Calculated properties

tetragonal P42/nmc Hf$_{0.5}$Zr$_{0.5}$O$_2$ with La and Ta substituting 3.12% and 3.12% of the cations, respectively, stress-free, one quasi-random Hf15Zr15LaTaO64 cell; DFT-r2SCAN (remark: the same calculation in r2SCAN+rVV10 missed its lab check; the tetragonal cell is distorted, and is tetragonal only on average; functionals disagree widely); average clamped static dielectric constant 35.7; lowest principal static dielectric constant at constant strain 18.5; middle eigenvalue of the static dielectric tensor at fixed strain 37.9; greatest principal value of the static relative permittivity tensor at zero strain change 50.8
H/Ge(110) surface, H-covered everywhere but the reaction site, reaction SiH2CH3* → SiH* + CH4(g) (elimination from an adsorbed fragment; the group's CH3 leaves with one of its own H atoms) at two bonded surface atoms (Ge-SiH2CH3 and Ge-H), 1.36 nm² cell; ωB97M-V//r2SCAN+rVV10 with a CCSD(T) cluster correction (remark: not checked against measurements); E$_{rxn}$ to fully separated products 2.04 eV; reaction energy to the adsorbed products, before desorption 1.89 eV; E$_{des}$ of the gaseous product 0.16 eV
single gas-phase pair of neutral P and Zr atoms, lowest electronic state found, head-on collision, by centre-of-mass energy; scalar-relativistic PBE0 (remark: not checked against measurements); minimum approach distance at an energy of 1000 eV 0.525 Å; minimum approach distance at an energy of 3000 eV 0.3516 Å
Ru(0001), with a full layer of H in fcc hollows, O atom (in HO4Ru; bonded to Ru; one of 2 alike) of reacted RuO4 (turned into HO4Ru (with H from the slab, on Ru)), coverage 0.99 per nm²; r2SCAN ΔSCF on r2SCAN+rVV10 geometries (remark: its lab check passed, but had no case like this; other products may be lower); O 1s core-level binding energy relative to E$_F$ (calibrated against one experimental peak) 529.26 eV
single gas-phase pair of neutral F and Fe atoms, lowest electronic state found; scalar-relativistic r2SCAN; E$_{HOMO}$ at R = 0.9 Å -4.14 eV; E$_{HOMO}$ at R = 1 Å -3.82 eV; E$_{HOMO}$ at R = 1.1 Å -4.49 eV; E$_{HOMO}$ at R = 1.2 Å -4.58 eV; E$_{HOMO}$ at R = 1.3 Å -4.63 eV; E$_{HOMO}$ at R = 1.4 Å -4.69 eV
InGaZnO$_4$ (amorphous, low density, 4.75 g/cm³), Zn atom (bonded to 4 O; 3.06 Å from the defect) at an O vacancy holding one H (charge -1; as H on metal; the missing O was bonded to 1 In, 1 Ga and 1 Zn; nearest metals In at 2.0 Å, Zn at 2.0 Å, Ga at 2.0 Å, Ga at 3.0 Å and Zn at 3.7 Å); HSE06 on r2SCAN geometries (remark: such values missed their lab check; a learned potential made the glass; it may ionize in a larger cell; metals trap two of the electrons, and in HSE06 such forms are almost never as stable as charge +1); C_Q(⁶⁷Zn) 29.1 MHz
a-SiO$_2$ (4.1 OH/nm²), reaction O-H* + Ru(chd)(CO)3 → O-Ru(CO)3(chd·H)* (Ru(chd)(CO)3 = tricarbonyl(1,3-cyclohexadiene)ruthenium) at a full inhibitor layer of (dimethylamino)trimethylsilane (bound by SiMe3(NMe2) + H* → SiC3H9* + C2H7N; 2.8 per nm²), 1.45 nm² cell, gas at 10 Pa; transition-state theory on r2SCAN+rVV10 (remark: not checked against measurements; from a constrained structure, not a true saddle; one patch of a glass that a learned potential made; the final products' energy is unknown; the slab has a lower form; with estimated vibrations); log10 of the net rate per site in s⁻¹ at 150 °C, ignoring competing reactions -50.2; log10 of the net rate per site in s⁻¹ at 250 °C, ignoring competing reactions -41.0; log10 of the net rate per site in s⁻¹ at 350 °C, ignoring competing reactions -34.7
CHCO* → CHC* + O* on Ir(211); RPBE//rev-vdW-DF2 (remark: not checked against measurements); ΔE$_r$ (each adsorbed species calculated separately) -0.64 eV
the aqueous cleavage of the Ge-Ge bond of GeH(GeH3)(SiH3)-GeH3 (a cluster model of SiGe) by F⁻, 3 further explicit waters, etchant at 1 mol/L, direct path with no adduct; ωB97M-V/SMD//B3LYP-D4 (remark: this method missed its lab check; no saddle was found, so a constrained structure stands in for it); electronic energy of the first transition state relative to the separated reactants (Ge-F forms and Ge-Ge breaks) 92.3 kJ/mol
net reaction W(CO)$_6$(g) + Si$_2$H$_6$(g) = WSi$_2$(s) + 6CO(g) + 3H$_2$(g); RPBE//rev-vdW-DF2 (remark: this method missed its lab check, putting depositions too far uphill); reaction energy without zero-point or thermal corrections 3.37 eV; reaction free energy at 200 °C with each gas at 1 bar -1.35 eV; reaction free energy at 300 °C with each gas at 1 bar -2.24 eV; reaction free energy at 400 °C with each gas at 1 bar -3.13 eV
AlH$_3$(N(CH$_3$)$_3$)* → AlH$_2$(N(CH$_3$)$_3$)* + H* on Al/Rh-terminated RhAl(110); harmonic transition-state theory on r2SCAN+rVV10//rev-vdW-DF2 (remark: the same calculation in rev-vdW-DF2 missed its lab check on barriers; it probably has a faster way to split); log10 of the rate constant of the forward reaction in s⁻¹ at 200 °C 12.9; log10 of the rate constant of the forward reaction in s⁻¹ at 300 °C 12.9; log10 of the rate constant of the forward reaction in s⁻¹ at 400 °C 13.0; log10 of the reverse rate coefficient in s⁻¹ per surface site at 300 °C, for unit coverages of the reacting species 12.5; log10 of the reactive sticking probability at 300 °C 0.0
SiH2I2 adsorbed on hydroxylated anatase TiO2(001), with 4.7 terminal OH per nm², coverage 0.78 per nm², reacted: split into SiH2I (on O) and I (on Ti), 1 I-Si bond opened; ωB97M-V//r2SCAN+rVV10 (remark: not checked against measurements; the real surface's reconstruction is left out; other products may be lower); adsorption energy of the reacted state relative to the gas-phase molecule (negative if exothermic) -1.29 eV
the second transition state in the aqueous cleavage of the Ti-N bond of Ti(OH)3-NHTi(OH)3 (a cluster model of the oxidised surface of a nitride of Ti) by oxalic acid, 3 further explicit waters, etchant at 1 mol/L, a path on which the metal first binds the new group; at this point: Ti-O forms; ωB97M-V/SMD//B3LYP-D4; Wiberg bond index (WBI) for the Ti-N bond to the departing group 0.50; central Ti atomic charge (IAO) 1.49 e; leaving N atom charge (IAO) -0.92 e; Wiberg index for the partially formed Ti-O bond 0.03
surface-hydroxylated (0001) α-Al$_2$O$_3$ (areal density of bridging OH = 15.3 nm⁻²), C atom (in a molecule with no bond to the surface; bonded to O and 2 C; one of 2 alike) of intact adsorbed acetylacetone (enol), coverage 0.73 per nm²; HSE06 ΔSCF on r2SCAN+rVV10 geometries (remark: less sure, as electrons probably drifted into a level that the hole pulls down); C 1s XPS peak position on a binding-energy scale zeroed at the adsorbate-free surface's vacuum level and calibrated with one measured line 292.22 eV
bare Cu(111), C atom (bonded to 3 F and C; one of 2 alike) of intact adsorbed hexafluoroacetylacetone (enol), coverage 1.14 per nm²; PBEsol ΔSCF on r2SCAN+rVV10 geometries (remark: its lab check passed, but had no case like this); C 1s core-level binding energy relative to E$_F$ (calibrated against one experimental peak) 291.05 eV
ferroelectric orthorhombic (Pca2_1) HfO$_2$ with 3.12% uncompensated oxygen vacancies (per O site), (001) film at +2% biaxial strain, Hf32O62 cell; DFT-r2SCAN (remark: not checked against measurements); average clamped static dielectric constant 24.2; film k value (static, out-of-plane, fixed strain) 24.2; orientationally averaged ε$_∞$ 5.06; static dielectric constant along the long a axis at fixed strain 21.0; static dielectric constant along b at fixed strain 27.5; clamped static relative permittivity along the polar axis c 24.2